First-principles data

| compound | symmetry | system | method | remark | result |
|---|---|---|---|---|---|
| In₄Au₃AgO₈ | R-3m | - | SevenNet-l3i5+D3(BJ) (machine-learned potential) | - | Debye temperature derived from elastic moduli 256.8 K |
| HfSiS | P4/nmm | neutral sulfur vacancy, 24-atom cell | r²SCAN | - | mean radial shift ⟨Δr⟩ of the defect's first neighbours (negative if inward) 0.015 Å; maximum change in position of a host atom 0.062 Å |
| TiGeO4 | P2/c | Sb substituting for Ti, 1 in 4 | SCAN+rVV10 | - | calculated width of the largest electronic gap close to E_F 2.849 eV; calculated E_gap (HOMO-LUMO) 0.000 eV |
| Zn₅S₂SeTe₂ | Cm | (010)-oriented surface, 4.0 Å film | HSE | - | electron affinity χ 2.80 eV |
| Bi₃AsSe₃ | P2₁/m | (010)-oriented surface, 10.5 Å film | r²SCAN | - | γ_surf 0.45 J/m2 |
| Al₃Cu₃Ni | R3m | (11-20)-oriented surface, 5.4 Å film | r²SCAN | - | density of states N(E) averaged over approximately E_F ± 0.2 eV 0.428 states/eV per atom |
| Pd₂PtTe₆ | R-3 | (10-11)-oriented surface, 11.3 Å film | HSE | - | density of states N(E) averaged over approximately E_F ± 0.2 eV 0.299 states/eV per atom |
| NiV₄Ta | Cmmm | - | GGA-PBEsol | doubtful: the cell and its end members may not have kept one structure | mixing energy relative to V₅Ni and Ta₅Ni in the Cmmm structure 16.63 meV per atom |